Crystal	System	Method	Remark	Harmonic vibrational frequency [cm^-1]	ω_harm (D in place of H) [cm^-1]
α-cristobalite SiO₂(101) surface with 4.9 single silanol groups per nm²	band of the skeletal bend at CH bonded to two C and Ir (mixed with the antisymmetric Ir-C stretch of CH bonded to two C and Ir; the lower in wavenumber of 2 such; one mode per cell) at the reacting site after the step O-H* + Ir(EtCp)(cod) → O-Ir(cod)* + EtCpH (cod = 1,5-cyclooctadiene), 1.6 nm² cell	r²SCAN+rVV10	such values missed their lab check in r2SCAN+rVV10; the product may have lower forms	616	538